First-principles data

Q: What does r²SCAN+rVV10 give for Ga:ZrO2 in the antipolar Pbca phase, 12.5 cation% Ga, with compensating V_O on 3.12% of O sites (0% biaxial strain relative to the polar phase's (001) plane, lowest-energy orientation for this phase, one Zr28Ga4O62 SQS cell)?
A: The cell volume normalised by the number of cation sites is 33.43 Å3 and the σin-plane, mean (+ tensile, − compressive) is 3.1 GPa.

Q: What does HSE06 give for a boron dopant on a silicon site complexed with a lithium interstitial defect (B_{Si}–Li_{i}) in alpha-quartz silicon(IV) oxide (charge -1, spin 1/2, about C1 symmetry, nucleus: O with 2 Si at 1.60 to 1.70 Å, 1.7 Å from the atom with the most spin) (remark: this charge is never the stable one)?
A: The ¹⁷O principal hyperfine coupling constant (smallest in magnitude) is -106 MHz, the ¹⁷O HFC principal value Aii (second largest in magnitude) is -109 MHz, the ¹⁷O A-tensor eigenvalue of largest magnitude is -169 MHz and the core contribution to the ¹⁷O Fermi contact term is 14.7 MHz.